First-principles data

Formula & Case & Theory & Shortest bond from adsorbate N to surface Ru [Å] & N-H bond length within the adsorbate [Å] \\
\hline
NH3 adsorbed on Ru(0001) precovered with 6.9 Cl per nm² & 1.02 nm² cell & rev-vdW-DF2 & 2.15 & 1.03 \\